Simulation summary

crystal & system & theory & remark & result \\
\hline
fluorinated monoclinic ZrO2(-111), with 18.0 F per nm² & etch step HBr(g) → Br (on 1 Zr) + H (on 1 O) (HBr splitting its H-Br bond, starting over Zr and O), A$_{cell}$ = 1.33 nm² & r²SCAN+rVV10 & the surface is metastable, as it has a lower form & E$_{HOMO}$ − E$_{vac}$ of the slab before reaction -9.62 eV; LUMO level of the slab before the etch step (E$_{vac}$ = 0) -4.91 eV; difference in outward supercell dipole between the transition state and the starting surface (TS minus surface) -0.08 e Å \\
amorphous SiO$_2$ surface with a coverage of 4.1 OH/nm² & etch step (*O)SiF3 + CH3F(g) → *OCH3 + SiF4(g) (CH3F breaking the last Si-O back bond; once the site has reacted with 2 HF), at the silicon atom originally bound to fluorine at 1.56, 1.57 and 1.57 Å and to oxygen at 1.60 Å, with the 1.60 Å bond being cleaved, 1.45 nm² slab model & r²SCAN+rVV10 & one patch of a glass that a learned potential made; one site of one small amorphous model; the surface is metastable, as it has a lower form & E$_{HOMO}$ − E$_{vac}$ of the slab before reaction -8.19 eV; LUMO level of the slab before the etch step (E$_{vac}$ = 0) -1.76 eV; difference in outward supercell dipole between the transition state and the starting surface (TS minus surface) -0.17 e Å \\
F-adsorbed Ge(100) (θ = 9.4 F/nm², clean starting surface: p(2×2), buckled dimers) & 1.28 nm² slab cell & HSE06//r²SCAN+rVV10 & a rebuilt layer, which a real surface needn't reach; r2SCAN+rVV10 missed its lab check on level shifts & slab VBM vs. vacuum -7.63 eV; conduction band minimum of the slab relative to vacuum -5.97 eV \\
F-substituted monolayer MoS$_2$ with 5.7 S atoms per nm² replaced & 1.40 nm² slab cell & HSE06//r²SCAN+rVV10 & a rebuilt layer, which a real surface needn't reach & slab VBM vs. vacuum -5.95 eV; conduction band minimum of the slab relative to vacuum -5.21 eV \\
Si0.5Ge0.5(100)-(2×1), with one Cl on each dimer atom & etch step (*Ge)SiCl3 → *GeCl + SiCl2(g) (SiCl2 leaving; once the site has reacted with 2 Cl2), at the Si that starts bonded to Cl at 2.07, Cl at 2.07, Cl at 2.08, Cl at 2.69 and Ge at 2.55 Å, whose 2.07 Å bond breaks, whose 2.55 Å bond breaks, 1.22 nm² cell & r²SCAN+rVV10 & includes the strain of a crowded layer; its k-points omit Γ, so the gap may be too wide; may include the relief of strain in an etched pit; one random arrangement of the alloy; other bonds change too & E$_{HOMO}$ of the reacted slab (E$_{vac}$ = 0, any gas product removed) -6.45 eV; lowest unoccupied energy level of the slab relative to vacuum after the reaction step and removal of any gaseous product -4.91 eV \\
amorphous Si$_3$N$_4$ slab terminated by F (4.3 per nm²) and NH (4.3 per nm²) & full inhibitor layer of aniline (bound by aniline → C6H6N* + H*, opening a bond of the surface), 1.16 nm² supercell, coverage of 3.4 molecules/nm² & r²SCAN+rVV10 & one patch of a glass that a learned potential made; the slab has a lower form; this layer may not form & HOMO level of the slab relative to vacuum -5.18 eV; conduction band minimum of the slab relative to vacuum -1.24 eV \\
OH-terminated amorphous Al$_2$O$_3$ (7.2 OH nm⁻²) & inhibitor layer of bis(dimethylamino)dimethylsilane (bound by SiMe2(NMe2)2 + H* → SiC4H12N* + C2H7N), 1.11 nm² supercell, coverage of 0.9 molecules/nm² & r²SCAN+rVV10 & one patch of a glass that a learned potential made; the slab has a lower form & HOMO level of the slab relative to vacuum -5.71 eV; conduction band minimum of the slab relative to vacuum -2.05 eV \\
Si(100)(2×1) with two H atoms per dimer (one on each Si) & etch step (*Si)2(*SiH)SiCl + H2O(g) → (*Si)2SiCl(OH) + *SiH2 (H2O breaking the Si-Si dimer bond), A$_{cell}$ = 1.18 nm² & r²SCAN+rVV10 & its k-points omit Γ, so the gap may be too wide & E$_{HOMO}$ − E$_{vac}$ of the slab before reaction -5.46 eV; LUMO level of the slab before the etch step (E$_{vac}$ = 0) -3.78 eV \\
anatase TiO$_2$(101) with 1.7 HF per nm² adsorbed on the clean surface & 1.16 nm² slab cell & HSE06//r²SCAN+rVV10 & - & slab VBM vs. vacuum -8.57 eV; conduction band minimum of the slab relative to vacuum -4.68 eV \\
pristine (10$\bar{1}$0) facet of hexagonal wurtzite ZnO & etch step CF4(g) → CF3 (on 1 O) + F (on 2 Zn) (CF4 breaking its C-F bond), A$_{cell}$ = 1.34 nm² & r²SCAN+rVV10 & - & E$_{HOMO}$ − E$_{vac}$ of the slab before reaction -5.91 eV; LUMO level of the slab before the etch step (E$_{vac}$ = 0) -4.68 eV; difference in outward supercell dipole between the transition state and the starting surface (TS minus surface) -0.10 e Å \\
clean (111) surface of bixbyite Sc$_2$O$_3$ & 1.67 nm² slab cell & HSE06-D3(BJ)//r²SCAN+rVV10 & - & slab VBM vs. vacuum -7.08 eV; conduction band minimum of the slab relative to vacuum -1.97 eV \\
4H-SiC(0001) with a monolayer of H (one on each outermost Si atom) & etch step (*C)3SiH + HF(g) + HF(g) → (*C)3SiF + HF(g) + H2(g) (HF replacing H, with a second HF as the proton's relay), A$_{cell}$ = 0.98 nm² & r²SCAN+rVV10 & on the hexagonally stacked one of this polytype's two terraces & E$_{HOMO}$ − E$_{vac}$ of the slab before reaction -6.13 eV; LUMO level of the slab before the etch step (E$_{vac}$ = 0) -3.29 eV; difference in outward supercell dipole between the transition state and the starting surface (TS minus surface) -0.04 e Å \\
hydroxylated monoclinic HfO2(001), with 7.6 bridging OH per nm², after adsorbing 3.8 HCl per nm² & 1.05 nm² cell & HSE06//r²SCAN+rVV10 & - & slab VBM vs. vacuum -8.61 eV; conduction band minimum of the slab relative to vacuum -3.10 eV \\
bare (11$\bar{2}$0) face of AlN & neutral Ge atom on Al's site, A$_{cell}$ = 1.07 nm² & r²SCAN+rVV10 & its k-points omit Γ, so the gap may be too wide; the reference has a trapped carrier, so it depends on that one's depth & highest occupied level of the slab (with Ge in the top atomic layer, relative to vacuum) -4.87 eV; lowest unoccupied level of the slab (with Ge in the top atomic layer, relative to vacuum) -3.27 eV; highest occupied level of the slab (with Ge in the second atomic layer, relative to vacuum) -3.37 eV; lowest unoccupied level of the slab (with Ge in the second atomic layer, relative to vacuum) -2.46 eV \\
amorphous MoO$_3$ with an OH density of 4.1 nm⁻², as a model of native Mo oxide & full inhibitor layer of 3-hexyne (bound by hexyne + H* → C6H11*), 1.46 nm² supercell, coverage of 2.7 molecules/nm² & r²SCAN+rVV10 & one patch of a glass that a learned potential made & HOMO level of the slab relative to vacuum -5.37 eV; conduction band minimum of the slab relative to vacuum -4.30 eV \\
(10$\bar{1}$0) face of AlN with one F adsorbed on each topmost Al site and one H on each topmost N site & etch step *Al + *NH + HCl(g) + H2O(g) → *Al-Cl + *NH-H + H2O(g) (HCl splitting its H-Cl bond over Al and NH, with H2O as the proton's relay), A$_{cell}$ = 0.93 nm² & r²SCAN+rVV10 & - & E$_{HOMO}$ − E$_{vac}$ of the slab before reaction -8.55 eV; LUMO level of the slab before the etch step (E$_{vac}$ = 0) -3.28 eV; difference in outward supercell dipole between the transition state and the starting surface (TS minus surface) 0.23 e Å \\